Simulation summary

PtMo₂Ti₃ [P4/mmm] / PET-OMat-S (machine-learned potential) / bulk modulus: 175 GPa
Zr2CuAg3Si4 [C222] / PET-OMAD-S (machine-learned potential) / bulk modulus: 134 GPa